Calculated properties

When O3-sodium chromite [R-3m, no. 166] is calculated with DFT-HSE06, the theoretical least direct gap is 4.91 eV. We ran DFT-r2SCAN on Mo5B6 [Cmmm, no. 65] and found that its shear modulus is 204 GPa and its Young's modulus is 505 GPa.